Computed values

formula; case; theory; remark; result; lab value
V2B3 on BP(110); -; r²SCAN with HSE06 band edges; this method failed its lab check; "electron barrier 1.46 eV; hole barrier 0.48 eV"; -
indium on an indium phosphide (100) substrate; -; r²SCAN with HSE06 band edges; "this method failed a lab check: a barrier's change between two contacts on one III–V crystal; this method failed a lab check: a barrier's change between two nitrides or other such compounds on Si or Ge"; "electron barrier 0.41 eV; hole barrier 0.92 eV"; In on InP: Schottky barrier for electrons 0.3 eV (n-type, approximate typical value)
erbium antimonide (100) deposited on Ag2SiS3(001); -; r²SCAN+rVV10 with HSE06 band edges; "this method failed a lab check: a barrier's change between two metals on one substrate; 4f levels left out"; "electron barrier 0.84 eV; hole barrier 1.66 eV"; -
P-421c Pd4S(100) on P-43m Cu3NbSe4(110); -; r²SCAN+rVV10 with HSE06 band edges; this method failed a lab check: a barrier's change between two metals on one substrate; "electron barrier 0.79 eV; hole barrier 1.36 eV"; -
Ni4B3 on AlGaSb2(001); -; r²SCAN with HSE06 band edges; this method failed its lab check; "electron barrier 0.46 eV; hole barrier 0.39 eV"; -
tantalum dioxide (100) deposited on AlGaN2(100) [wurtzite (11-20)]; -; r²SCAN+rVV10 with HSE06 band edges; this method failed a lab check: a barrier's change between two metals on one substrate; "electron barrier 1.31 eV; hole barrier 3.08 eV"; -
titanium ditelluride/monolayer titanium trisulfide contact; -; r²SCAN+rVV10 with HSE06 band edges; this method failed a lab check: a barrier's change between two contacts, against spectra; "electron barrier 0.415 eV; hole barrier 0.70 eV"; -
film of tungsten(110) on yttrium disilicate (111); -; r²SCAN+rVV10 with HSE06 band edges; the interface didn't stay intact; electron barrier 1.98 eV; -
Er3Si5 on a silicon(111) substrate, with C segregated at the interface; -; r²SCAN with HSE06 band edges; "this method failed its lab check; 4f levels left out"; "electron barrier 0.24 eV; hole barrier 0.88 eV"; -
hafnium dodecaboride (110) deposited on rubidium trisulfide (100); -; r²SCAN+rVV10 with HSE06 band edges; this method failed a lab check: a barrier's change between two metals on one substrate; "electron barrier 1.98 eV; hole barrier 0.42 eV"; -
tetragonal yttrium disilicide (001) deposited on lanthanum fluorosulfide (001); -; r²SCAN+rVV10 with HSE06 band edges; this method failed a lab check: a barrier's change between two metals on one substrate; "electron barrier 0.00 eV; hole barrier 2.35 eV"; -
Hf5Ga3 on an AlGaAs2(001) substrate; -; r²SCAN with HSE06 band edges; this method failed its lab check; "electron barrier 0.80 eV; hole barrier 0.94 eV"; -
lutetium monosilicide on a zinc oxide (10-10) substrate; -; r²SCAN with HSE06 band edges; this method failed its lab check; "electron barrier -0.42 eV; hole barrier 2.92 eV"; -
niobium(110) deposited on lithium tantalate (11-20); -; r²SCAN+rVV10 with HSE06 band edges; this method failed a lab check: a barrier's change between two metals on one substrate; "electron barrier 0.90 eV; hole barrier 4.35 eV"; -
tellurium replacing germanium or silicon at the interface of CoSi2(001) on Si0.5Ge0.5(001); areal density 1.62 × 10¹⁴ cm⁻²; r²SCAN; "a lone dopant may differ; an idealized interface; this method failed its lab check"; "electron barrier 0.31 eV; hole barrier 0.29 eV"; -
C2/m Ni3Sn4(001) on P-4m2 Ga2AsP(001) [zincblende (100)]; -; r²SCAN+rVV10 with HSE06 band edges; this method failed a lab check: a barrier's change between two metals on one substrate; "electron barrier 1.27 eV; hole barrier 0.49 eV"; -
Ni3Sn4 on AlGaAs2(110); -; r²SCAN with HSE06 band edges; this method failed its lab check; "electron barrier 1.01 eV; hole barrier 0.73 eV"; -
Ti3AlC(110) deposited on orthorhombic calcium stannate (010); -; r²SCAN+rVV10 with HSE06 band edges; this method failed a lab check: a barrier's change between two metals on one substrate; "electron barrier 0.44 eV; hole barrier 3.76 eV"; -
Pt(111) on SrO(110) (rock salt structure); -; r²SCAN+rVV10 with HSE06 band edges; -; electron barrier 2.43 eV; -
film of cobalt(0001) on calcium carbonate (10−14); -; r²SCAN+rVV10 with HSE06 band edges; -; electron barrier 3.83 eV; -
ZrRu(100) deposited on ferroelectric orthorhombic hafnium oxide (100); -; r²SCAN+rVV10 with HSE06 band edges; this method failed a lab check: a barrier's change between two metals on one substrate; "electron barrier 1.24 eV; hole barrier 4.80 eV"; -
zirconium nitride on a CdZnTe2(001) substrate; -; r²SCAN with HSE06 band edges; "this method failed a lab check: a barrier's change between two contacts on one III–V crystal; this method failed a lab check: a barrier's change between two nitrides or other such compounds on Si or Ge"; "electron barrier 1.04 eV; hole barrier 0.44 eV"; -
zirconium silicon sulfide/monolayer WSi2N4 contact; -; r²SCAN+rVV10 with HSE06 band edges; this method failed a lab check: a barrier's change between two contacts, against spectra; "electron barrier 1.894 eV; hole barrier 0.80 eV"; -
bismuth iridate (111) deposited on yttrium oxyfluoride (0001); -; r²SCAN+rVV10 with HSE06 band edges; this method failed a lab check: a barrier's change between two metals on one substrate; "electron barrier 3.01 eV; hole barrier 3.65 eV"; -